Simulation summary

Crystal; Space group; System; Functional; Remark; Result
low-density amorphous InGaZnO₄ (4.75 g/cm³); -; "In atom (bonded to 5 O; 3.66 Å from the defect) at interstitial H (charge -1; as a hydroxyl; nearest metals Zn at 2.4 Å, In at 2.7 Å, In at 2.8 Å, Zn at 2.9 Å and In at 2.9 Å)"; LAK on r²SCAN geometries; "such values missed their lab check, which had only other elements; a learned potential made the glass; metals trap two of the electrons, and in HSE06 such forms are almost never as stable as charge +1; includes a lasting rearrangement of the glass"; C_Q (e²qQ/h) of ¹¹⁵In 217 MHz
the gas-phase reaction [Cu(iPr-amd)]2 → 2 Cu(iPr-amd); -; iPr-amd: N,N'-diisopropylacetamidinato; ωB97M-V//PBE0-D3(BJ); "not checked against measurements; the functionals disagree widely"; "dissociation enthalpy at 298 K 393.8 kJ mol⁻¹; Gibbs free energy of reaction at 298 K and 1 bar 320 kJ mol⁻¹; Gibbs free energy of reaction at 500 K and 1 bar 269 kJ mol⁻¹; Gibbs free energy of reaction at 700 K and 1 bar 219 kJ mol⁻¹"
WSi₂(112) (tetragonal, Si termination) with Sn on one top-plane Si site; -; -; r²SCAN+rVV10 on rescaled rev-vdW-DF2 geometries; the same calculation in rev-vdW-DF2 missed its lab check on pure metals; "substitutional defect formation energy with chemical potentials from solid α-Sn and solid Si -0.48 eV; E_seg (vs. equivalent site 4.4 Å deep, negative when this site is preferred) -2.59 eV"
gaseous [BeF2]2; -; -; PBE0-D3(BJ); -; "shortest centre–ligand Be–F bond length 1.381 Å; longest beryllium-fluorine distance from centre to ligand 1.561 Å; IAO partial charge of the central Be atom 1.70 e; Bader charge of the central Be atom 1.77 e; intramolecular distance between the two central atoms 2.185 Å"
Si(100)-(2×1):H with one H per dimer atom; -; "etch step H2O2(g) → H2O (near the surface, with no covalent bond to it) + O (on a further Si and its neighbour Si), with the surface's Si-Si parted (the first reaction of H2O2 near the Si-Si dimer bond of (*Si)2(*SiH)SiH; biaxially strained by +2%), 1.23 nm² cell"; transition-state theory on r²SCAN+rVV10; "this method missed its lab check on barriers; another bond may react more easily"; "log₁₀[r(1 Torr, 25 °C)/s⁻¹] for reaction from the gas phase (r per free site) -5.4; log₁₀[r(1 Torr, 250 °C)/s⁻¹] for reaction from the gas phase (r per free site) -2.1; log₁₀[r(1 Torr, 600 °C)/s⁻¹] for reaction from the gas phase (r per free site) -0.1; log10 of the rate constant in s⁻¹ for reaction from the adsorbed state at 25 °C -0.4; log10 of the rate constant in s⁻¹ for reaction from the adsorbed state at 250 °C 4.7; log10 of the rate constant in s⁻¹ for reaction from the adsorbed state at 600 °C 7.5"
substitutional W on the Ti site in amorphous Ti₄₇N₃₃O₂₀; -; mean over sites; PBEsol on r²SCAN geometries; "not checked against measurements; a learned potential made the glass; sites were chosen for an easy hop of the host's atom"; attractive interaction energy with a neighbouring Ti vacancy (negative if repulsive) 0.09 eV
ZrBe₅; P6/mmm; r2SCAN structure; HSE06 + Boltzmann transport with a constant relaxation time; the same calculation in r2SCAN missed its lab check on Hall coefficients for a constant mean free path; "ordinary R_H (B ∥ a, B → 0, 295 K) 7.43 ×10⁻¹⁰ m³/C; low-field ordinary R_H (295 K, H ∥ c) 11.9 ×10⁻¹⁰ m³/C; ordinary R_H at 295 K (low-field limit, directional average, negative if electron-like) 8.93 ×10⁻¹⁰ m³/C"
SnTaS₂; P6₃/mmc; r2SCAN structure; r²SCAN + Boltzmann transport with a constant mean free path; "this method missed its lab check; may not be converged; the bands' parts of the mean Hall coefficient nearly cancel, so unequal scattering could change even its sign; so anisotropic that a polycrystal's value can lie far from the mean"; "apparent Hall density at T = 295 K based on the magnitude of the average R_H 1.89 ×10²² cm⁻³; 295 K Hall mobility per nm of MFP 1.36 cm²/Vs"
F at the Rh(111)/TaN(0001) coincidence interface with Ta-terminated WC-type TaN; -; one solute atom per 1.00 nm², matched at 16:13 surface cells, rotated by 13.9°, TaN strained by 1.5% and 1.5%; DFT-r2SCAN; "this method missed its lab check; an idealized interface, with no sites tried inside the TaN; the host has moments that may be an artifact; the conductor would break within itself first"; "Rice-Wang change in work of separation per solute atom, solute on the Rh fracture surface (negative if embrittling) -0.78 eV; W_sep(segregated) − W_sep(clean), solute on the Rh free surface -0.12 J m-2"
OH-terminated α-cristobalite SiO₂(101) bearing 4.9 single Si–OH groups per square nanometer; -; "Cl atom (in Cl4Mo; bonded to Mo; one of 2 alike) of the adsorbed product of the step O-H* + MoCl5 → O-MoCl4* + HCl, coverage 0.61 per nm²"; PBEsol ΔSCF on r²SCAN+rVV10 geometries; "its lab check passed, but had no case like this; the product may have lower forms"; Cl 2p3/2 BE (vs. E_vac of the adsorbate-free surface, one-point calibration to experiment) 205.37 eV
an extra Mg atom in amorphous In2O3; -; charge +2, mean over cells; PBEsol on r²SCAN geometries; "not checked against measurements; a learned potential made the glass"; ΔE‡ for 10 Å migration from the lowest-energy site 1.84 eV
2-atom Ti cluster on Ru(0001), with a full layer of H in fcc hollows; -; lowest form found, including any reaction with the surface; r²SCAN+rVV10; it reacts with the surface, and a lower structure may well be missing; "shortest intracluster Ti–Ti distance 2.92 Å; shortest adsorbate–H(surface) distance 1.91 Å; overall charge state of the cluster from Bader charge analysis 2.82 e; net spin magnetization of the cluster by Hirshfeld partitioning 0.0 μ_B; cluster adhesion energy referenced to the unrelaxed gas-phase cluster in its supported shape (positive means bound) 9.51 eV"
a-Ga-Zn-O (cation ratio Ga:Zn = 1:1); -; "O atom (neighbours Ga at 1.93 Å (which has 3 O), Zn at 1.96 Å (3 O), Zn at 2.01 Å (4 O), Zn at 2.18 Å (6 O); 2.59 Å from the defect) at an O vacancy holding one H (charge 0; as H on metal; the missing O was bonded to 2 Ga and 2 Zn; nearest metals Ga at 1.8 Å, Ga at 1.8 Å, Zn at 2.3 Å, Zn at 2.3 Å and Zn at 3.5 Å)"; DFT-r2SCAN; "not checked against measurements; a learned potential made the glass; this form is never the stable one in HSE06"; "isotropic component of the ¹⁷O hyperfine tensor -72.1 MHz; ¹⁷O hyperfine principal value (smallest in magnitude) -60.0 MHz; ¹⁷O hyperfine tensor eigenvalue of second-largest magnitude -60.6 MHz; ¹⁷O HFC tensor principal value of greatest magnitude -95.8 MHz"
gas-phase dissociative ionization e⁻ + Se(OH)(OEt) → Se(OH)⁺ + OEt + 2 e⁻; -; -; r²SCAN-D4//ωB97X-D3(BJ); "not checked against measurements; a structure keeps a stray imaginary mode"; E_th (thermochemical, 0 K) 11.33 eV
reaction between surface-bound Zn(C₂H₅) and H that leaves Zn and C₂H₆ adsorbed on the (111) plane of nickel; -; -; harmonic transition-state theory on r²SCAN+rVV10//rev-vdW-DF2; the same calculation in rev-vdW-DF2 missed its lab check on barriers; "log10 of the forward rate constant in s⁻¹ at 200 °C, per site at unit coverages -2.0; log10 of the forward rate constant in s⁻¹ at 300 °C, per site at unit coverages 0.6; log10 of the forward rate constant in s⁻¹ at 400 °C, per site at unit coverages 2.5; log10 of the reverse rate coefficient in s⁻¹ per surface site at 300 °C, for unit coverages of the reacting species 0.8"
germanium-doped ZrO₂, monoclinic P21/c polymorph, 6.25% cation-site doping; -; clamped to the polar phase's (001) plane at +2% biaxial strain, in its own lowest orientation, one quasi-random Zr30Ge2O64 cell; DFT (LDA); not checked against measurements; energy difference from the polar Pca2_1 film, E − E_film(Pca2_1) -63.5 meV per formula unit
SiFN(CH₃)₂ on Co/Si-terminated CoSi(100); -; -; rev-vdW-DF2; -; "Bader net charge Q_ads -0.05 e; change in work function due to adsorption of one adsorbate per 1.17 nm² -0.57 eV; highest harmonic wavenumber of the adsorbate 3029 cm⁻¹"
AlMe2Cl adsorbed on Si0.5Ge0.5(100), with OH on each dimer's Si and H on its Ge, on alternate sides of the row; -; coverage 0.82 per nm², intact; ωB97M-V//r²SCAN+rVV10; "not checked against measurements; one random arrangement of the alloy"; adsorption energy with respect to 1/2 (AlMe2Cl)2(g) -0.95 eV
gas-phase dissociation ScCl2(OEt) → ScCl2 + OEt; -; -; PBE0-D3(BJ)//ωB97X-D3(BJ); "not checked against measurements; a structure keeps a stray imaginary mode"; bond dissociation energy at 0 K 4.96 eV
P2O5-SiO2 glass with an atomic ratio Si:P of 8:1 (model composition Si₃₂P₄O₇₄); -; one Ne atom, at one cell's bottleneck, in a ring of 5 Si, 1 P and 6 O atoms, centred 2.13 Å from the nearest atom of the undisturbed glass, closest contact Ne to O 2.40 Å; PBE0-D3(BJ) on r²SCAN+rVV10 geometries; "not checked against measurements; the glass is a bond-switching model"; "permeation barrier (highest point on the lowest-barrier path through the glass, relative to the free gas) 0.68 eV; energy barrier for diffusion along the easiest path through the glass (highest point minus lowest-energy site) 0.75 eV"
gas-phase dissociation RhCp2⁻ → RhCp + Cp⁻; -; -; ωB97M-V//ωB97X-D3(BJ); not checked against measurements; 0 K dissociation energy 2.26 eV
amorphous In-Zn oxide (In:Zn = 1:5); -; "O atom (bonded to 1 In and 3 Zn; 3.73 Å from the defect) at interstitial H (charge +1; as a hydroxyl; nearest metals Zn at 2.3 Å, Zn at 2.4 Å, Zn at 2.4 Å, Zn at 2.5 Å and Zn at 2.9 Å)"; LAK on r²SCAN geometries; "such values missed their lab check; a learned potential made the glass; includes a lasting rearrangement of the glass"; ¹⁷O quadrupole coupling constant (C_Q) -2.09 MHz
Al at the fcc Cu Σ13 (320)[001] symmetric tilt boundary; -; substituting on the most compressed Cu site, one solute atom per 0.69 nm²; DFT-r2SCAN; this method missed its lab check; segregation energy relative to a substitutional site in bulk Cu (negative = favorable segregation) 0.11 eV
gaseous OsOF3⁻; -; singlet, anion of: trifluorooxoosmium; r²SCAN-D4//ωB97X-D3(BJ); -; singlet–triplet electronic energy gap (E_T − E_S) 0.01 eV
the reaction Ta(N(CH3)2)(NH2)* → Ta(HN(CH3)2)(NH)* on N-terminated ε-TaN(10-11); -; -; RPBE//rev-vdW-DF2; -; activation energy from the adsorbed reactant 1.49 eV
isolated slab of 4 cation layers cleaved from bulk rutile TiO₂ (P42/mnm) along the (110) plane; -; 2×1 cell, with 1 H2O taken up on each face per 38 Å² cell; r²SCAN on r²SCAN+rVV10 geometries; "not checked against measurements; sensitive to the arrangement of H"; absolute value of the vacuum-level discontinuity across the film 0.01 eV
dissociation of C₂H₆* into C₂H₅* and H* on the Si-terminated TiSi(210) surface (lattice parameters b < c < a); -; -; RPBE//rev-vdW-DF2; -; transition-state energy relative to the gas-phase reactant 1.46 eV
dissociative electron ionisation of an isolated HfCl₂(NH₃) molecule into HfCl₂⁺, neutral NH₃ and 2 outgoing electrons; -; -; CCSD(T)//ωB97X-D3(BJ); not checked against measurements; E_th (thermochemical, 0 K) 8.38 eV
isolated system of one neutral sulfur atom and one neutral bismuth atom; -; lowest electronic state found, spin-unrestricted; scalar-relativistic r²SCAN; -; "number of spin-up minus spin-down electrons with the atoms 1.3 Å apart 1; number of spin-up minus spin-down electrons with the atoms 1.4 Å apart 1; number of spin-up minus spin-down electrons with the atoms 1.5 Å apart 1; number of spin-up minus spin-down electrons with the atoms 1.6 Å apart 1; number of spin-up minus spin-down electrons with the atoms 1.8 Å apart 1; number of spin-up minus spin-down electrons with the atoms 2 Å apart 1"
bare Cu(111) vs. a-SiO₂ (4.1 OH/nm²); -; initial uptake of HfI4 with no inhibitor, precursor at 10 Pa; transition-state theory on rev-vdW-DF2//r²SCAN+rVV10 (no better than guessing on published processes); "this method missed its lab check on sticking probabilities; first steps on ideal surfaces, not a film's selectivity; one patch of a glass that a learned potential made; the reference surface relaxed to a lower form; the slab has a lower form; this approach missed its lab check on selectivity; uptake on Cu(111) may be too high"; "log10 of the Cu(111)/SiO₂ uptake rate ratio at 150 °C 0.0; log10 of the Cu(111)/SiO₂ uptake rate ratio at 250 °C 0.0; log10 of the Cu(111)/SiO₂ uptake rate ratio at 350 °C -0.8"
non-crystalline Ga₂O₃; -; "interstitial H (charge 0; as H on metal; nearest metals Ga at 1.8 Å, Ga at 2.5 Å, Ga at 2.5 Å, Ga at 2.8 Å and Ga at 3.0 Å)"; DFT-r2SCAN; "not checked against measurements; a learned potential made the glass; this form is never the stable one in HSE06"; "standard deviation of the full EPR spectrum due to In, Ga and H hyperfine splittings 18.7 mT; second-moment width √M_2 of the full In, Ga and H ESR hyperfine envelope omitting the nucleus with the largest share of M_2 8.1 mT; participation ratio P of the spin distribution (~180-atom cell, whole cell = 1) 0.020"
Hf₀.₅Zr₀.₅O₂:Al,Nb (12.5 and 12.5 cat%, respectively) in the monoclinic P21/c phase; -; stress-free, one quasi-random Hf12Zr12Al4Nb4O64 cell; r²SCAN+rVV10; -; "mean net Bader charge of Al 2.60 e; mean net Bader charge of Hf 2.72 e; mean net Bader charge of Zr 2.68 e; mean net Bader charge of Nb 2.87 e; mean net Bader charge of O -1.35 e"